DFT results

| Crystal | System | Functional | Remark | Binding energy of the Ir 4f7/2 photoemission line (zero at the Fermi level, calibrated using one measured line) [eV] | Ir 4f7/2 BE shift from the substrate signal [eV] | Initial-state Ir 4f7/2 chemical shift referenced to the substrate signal [eV] | Final-state relaxation term in BE(Ir 4f7/2) − BE(substrate Ir 4f7/2) [eV] |
|---|---|---|---|---|---|---|---|
| Ir(111), with a quarter layer of O in fcc hollows (2×2) | surface Ir atom (bonded to 9 Ir, and to Si of the adsorbate; 1.2 Å below the adsorbate-free surface's top heavy atom) beside intact adsorbed SiCl2, coverage 0.98 per nm² | r2SCAN ΔSCF on r2SCAN+rVV10 geometries | its lab check passed, but had no case like this; a bond of the surface opens | 60.58 | -0.23 | -0.42 | 0.19 |